- YZrCoNiAl in Pmm2, superlattice, 2/2 stacking: DFT-r2SCAN energy of formation -0.4 eV per atom
- Ba2Mg4CoPt in C2/m, superlattice, 2/2 stacking: DFT-r2SCAN (remark: doubtful: it includes the strain energy of another functional's geometry) energy of formation -0.2 eV per atom
- In2AlGaN2As2 in Pc, superlattice, 2/2 stacking: optB88-vdW density of states within about 0.4 eV of the Fermi level 0.092 states/eV per atom
- TaSi2 in Fddd: SOGGA density of states within about 0.4 eV of the Fermi level 0.315 states/eV per atom
- HfTiRhAu3 in P4mm, superlattice, 1/1 stacking: DFT-r2SCAN volume 17 Å³ per atom
- Pd4Ag2ZnHg in P4/mmm, 1 + 1 superlattice: SOGGA11 density of states within about 0.4 eV of the Fermi level 0.297 states/eV per atom
- VNiSi in P63/mmc: rSCAN density of states within about 0.4 eV of the Fermi level 0.911 states/eV per atom
- YLuGe2 in Pbcm, 2 + 2 superlattice: DFT-PBEsol density of states within about 0.4 eV of the Fermi level 0.485 states/eV per atom, shear modulus (Hill average) 60.45 GPa, Young's modulus (Hill average) 148.0 GPa, Poisson's ratio (Hill average) 0.224, longitudinal speed of sound in a polycrystal 4.610 km/s, transverse speed of sound in a polycrystal 2.748 km/s
- 1T-VSeS in P3m1, 1 + 1 superlattice: PBEsol+DMFT calculated band gap 0.0 eV
- BaCaAu6Ga2 in P4mm, superlattice, 1/1 stacking: vdW-DF-cx (remark: doubtful: it includes the strain energy of another functional's geometry) energy of formation -0.5 eV per atom
- Cu2Ni2InSb in P-4m2, superlattice, 2/2 stacking: DFT-PBEsol density of states within about 0.4 eV of the Fermi level 0.680 states/eV per atom
- TiCu3 in Pmmn: EAM (force field) volume 13 Å³ per atom